DFT results

According to HSE06, ilmenite-type nickel titanate has a calculated energy gap of 4.23 eV. At the r²SCAN level, CmSi62P [R3m] shows a calculated energy gap of 0.45 eV. According to r²SCAN, Rb3Cr7O12 [C2/m] has a calculated energy gap of 1.76 eV. According to HSE06, Ga14O20S [P-1] has a calculated energy gap of 3.46 eV.